Computed values

Within r2SCAN, Ta3VSb12O32 (P1, no. 1) is found to have an energy relative to competing phases of 13 meV atom⁻¹.